- CsSnClI2 in Pmmm: PBE electron band mass 0.78 m_e